Computed values

the HCOOH* → CHOH* + O* step on an Ir(111) slab with 2.5 Me-amd per nm² already adsorbed (1.61 nm² cell, Me-amd: N,N'-dimethylacetamidinate) was studied in harmonic transition-state theory on rev-vdW-DF2 (remark: this method missed its lab check on clean surfaces' barriers; any barrier to entering the layer is left out), where its log10 of the probability of reaction per impinging gas molecule at 300 °C, provided the layer does not block it equals -5.8.
Within HSE06, interstitial oxygen close to the interface of Al<sub>2</sub>O<sub>3</sub> with the (0001) face of 4H-SiC (0.4 Å into the amorphous Al2O3 from interface 2, the C face, (000-1), of 4H-SiC against Al2O3, bonded to 1 C + 2 Si at charge +2, bonded to 1 Al + 1 C at charge -2) (remark: one site in one model; involves a charge that breaks a bond of the interface's own) is found to have a net spin magnetic moment in charge state -2 of 0.00 Bohr magnetons, a nearest-neighbor distance of the O atom, to C, charge state -2 of 1.452 Å and an IAO atomic charge of O for the defect in charge state -2 of -0.67 e.
Within r²SCAN, an As vacancy near the Al<sub>2</sub>O<sub>3</sub>/GaAs(001) interface with As termination (0.7 Å into the GaAs from interface 1, the upper As-terminated (001) face of GaAs against Al2O3, at a site bonded to 2 Al + 2 Ga) (remark: one site in one model; includes a wider rearrangement of the stack; the defect moves or rebonds away from this site; the same calculation in HSE06 missed its lab check) is found to have a defect effective U parameter centered on charge state 0 of 0.38 eV.
An O atom (bonded to 2 Ga and 1 Zn; to 3 Ga and 1 Zn without the defect; 3.19 Å from the defect) at an O vacancy holding two H (charge +2; as one H on metal and a hydroxyl; the missing O was bonded to 2 Ga and 1 Zn; nearest metals Ga at 1.6 Å, Zn at 2.7 Å, Ga at 2.8 Å, Ga at 2.8 Å and Ga at 3.1 Å) in amorphous 1:2:1 indium-gallium-zinc oxide was studied in LAK on r2SCAN geometries (remark: such values missed their lab check; a learned potential made the glass), where its NQCC C_Q for ¹⁷O equals 5.70 MHz.
C interstitial near the amorphous HfO<sub>2</sub>/amorphous InGaZn<sub>4</sub>O<sub>7</sub> interface (4.3 Å into the amorphous HfO2 from interface 1, bonded to 3 O at charge +4, bonded to 1 Hf + 2 O at charge +2) was studied in TASK (remark: one site in one model; one charge is only metastable; includes a wider rearrangement of the stack; not converged with the cell's size; the same calculation in HSE06 missed its lab check), where its (+4/+3) charge transition level above the a-InGaZn<sub>4</sub>O<sub>7</sub> VBM equals 3.65 eV and its (+4/+2) charge transition level above the a-InGaZn<sub>4</sub>O<sub>7</sub> VBM equals 2.57 eV.
indium vacancy with 3 incorporated hydrogen atoms near the interface of amorphous HfO<sub>2</sub> on amorphous In<sub>2</sub>O<sub>3</sub> (3.0 Å into the amorphous In2O3 from interface 1) was studied in HSE06 (remark: one site in one model), where its net spin magnetic moment in charge state +4 equals 0.00 Bohr magnetons.
Within RPBE ΔSCF on r2SCAN+rVV10 geometries, a C atom (bonded to 2 H, O and C; one of 4 alike) of intact adsorbed Si(OEt)4 on bare C54-TiSi2(001) (coverage 0.64 per nm²) (remark: its lab check passed, but had no case like this; the thin slab distorts; the surface is metastable, as it has a lower form) is found to have a C 1s binding energy (referenced to the Fermi level, calibrated to one measured line) of 286.58 eV.
Within ωB97M-V/SMD//B3LYP-D4, the aqueous cleavage of the Si-F bond of Si(OH)3-F by acid hydrolysis with H3O⁺ (2 further explicit waters, etchant at 1 mol/L, associative path) (remark: this method missed its lab check; probably too high, as the hydronium must stay beside the bond) is found to have a ΔG‡(25 °C, largest rise from reactants or any earlier minimum) of 87.7 kJ/mol, a log10 of the pseudo-first-order Eyring rate constant per bond in s⁻¹ at 25 °C and 1 mol/L etchant of -2.6 and a log_10 of the per-bond second-order Eyring rate constant (M⁻¹ s⁻¹) at 25 °C in the dilute limit of -2.6.
Within r2SCAN+rVV10, the band of the bend of OH bonded to Ga and In (the highest in wavenumber of 4 such; one mode per cell) at the reacting site before the step O-H* + O-WF5* → (O)2WF4* + HF (earlier: WF6 binds at O-H and loses F as HF) on amorphous InGaZnO<sub>4</sub> with 6.9 OH/nm² (1.2 nm² cell) (remark: not checked against measurements; one small patch, and a learned potential made the glass) is found to have an IR band intensity per simulation cell (electric field along the surface normal) of 5.4 km/mol.
a shorted capacitor of wurtzite Al0.67Sc0.33N (0001) between IrO2-ended SrIrO3(001) electrodes (8 cation planes thick, ordered alloy with zigzag chains of the rarer cation, cubic perovskite SrIrO3 strained to fit the film, single domain, polarity named as it started, planes counted from the interface that the polarization points away from) was studied in r2SCAN+rVV10 (remark: not checked against measurements; the electrode is strained by up to 5.1%; the film didn't stay uniform, so its phase and any polarization are only the starting ones; an electrode reconstructed; an interface reacted), where its layer-resolved density of states at E<sub>F</sub> for cation layer 1 equals 0.018 per eV per cation, its layer-resolved density of states at E<sub>F</sub> for cation layer 2 equals 0.0011 per eV per cation, its layer-resolved density of states at E<sub>F</sub> for cation layer 3 equals 0.00026 per eV per cation, its layer-resolved density of states at E<sub>F</sub> for cation layer 4 equals 3.8e-05 per eV per cation, its layer-resolved density of states at E<sub>F</sub> for cation layer 5 equals 3.7e-05 per eV per cation and its layer-resolved density of states at E<sub>F</sub> for cation layer 6 equals 0.00023 per eV per cation.
Within optB88-vdW//rev-vdW-DF2, CH<sub>3</sub>CH(CH<sub>3</sub>)OH* → CH<sub>3</sub>C(CH<sub>3</sub>)OH* + H* on Pt(111) (remark: not checked against measurements) is found to have a reaction energy for separately adsorbed reactants and products of -0.16 eV.
The etch step *NH2 + *NH → *N + NH3(g) (NH3 forming from NH2 and a neighbouring NH; once the site has reacted with 3 HCl) on bare cubic TaN(100), distorted (1.54 nm² cell) was studied in RPBE//r2SCAN+rVV10 (remark: not checked against measurements; a better way to the gas may need less; its electronic state is in doubt; other bonds change too; the ideal slab's distortion is peculiar to this cell; the reference surface relaxed to a lower form), where its product desorption energy equals 1.23 eV.
Within BEEF-vdW on rev-vdW-DF2 geometries, an ordered monolayer of the alcohol C12H26O (R-OH → RO* + ½ H2, R = dodecyl) on bare (110)-oriented tantalum surface (5.21 molecules per nm², 2 per cell) (remark: this kind of calculation missed its lab check; such changes were mostly too negative) is found to have a ΔWF upon coating of -2.51 eV.
Within HSE06, Au on Si's site next to interstitial Cr in diamond cubic Si (Fd-3m) (in its lowest form at each charge) is found to have a (0/-1) charge transition level above the VBM at -1.5% hydrostatic volume change of 1.030 eV, a (0/-1) charge transition level above the VBM at +1.5% hydrostatic volume change of 1.022 eV, a thermodynamic transition level 0/-1 above the valence band edge for -2% biaxial strain on (001), in the most stable defect orientation of 0.877 eV, a thermodynamic transition level 0/-1 above the valence band edge for +2% biaxial strain on (001), in the most stable defect orientation of 0.760 eV, a thermodynamic transition level (0/-1) relative to the valence band maximum, uniaxial stress along [110] giving -1% strain, energetically preferred orientation of 0.935 eV and a thermodynamic transition level (0/-1) relative to the valence band maximum, uniaxial stress along [110] giving +1% strain, energetically preferred orientation of 0.996 eV.
Within LAK on r2SCAN geometries, a Zn atom (bonded to 4 O; 3.89 Å from the defect) at an O vacancy (charge 0; the missing O was bonded to 3 Ga; nearest metals Ga at 1.5 Å, Ga at 1.5 Å, Ga at 2.4 Å, Ga at 2.9 Å and Ga at 3.3 Å) in amorphous GaZnO_x (Ga/Zn = 5/1) (remark: such values missed their lab check; a learned potential made the glass) is found to have an electric quadrupole interaction constant C_Q(⁶⁷Zn) of 17.4 MHz.
Within LC-ωPBE-D3(BJ)/SMD//B3LYP-D4, the aqueous cleavage of the Si-P bond of SiH2(OH)-PH2 (a cluster model of phosphorus-doped silicon) by NH2O⁻ (3 further explicit waters, etchant at 1 mol/L, associative path) (remark: this method missed its lab check) is found to have a ΔG‡(25 °C, largest rise from reactants or any earlier minimum) of 33.4 kJ/mol and a log10 of the pseudo-first-order Eyring rate constant per bond in s⁻¹ at 25 °C and 1 mol/L etchant of 6.9.